Within evGW0@r²SCAN, AlCdSbTe (R3m, No. 160) is found to have a theoretical maximum bandgap in the neighbourhood of the Fermi energy of 1.818 eV and a theoretical E_LUMO − E_HOMO of 1.818 eV.
Within DD-r²SCANH, a neutral Mg vacancy (site 2 of 4) in Mg4Sn3Ge3O16 (P3m1) (26-atom cell) is found to have a theoretical maximum bandgap in the neighbourhood of the Fermi energy of 2.825 eV, a net spin magnetisation per cell of 2 Bohr magnetons and a maximum spin magnetic moment on a single atom of 0.457 Bohr magnetons.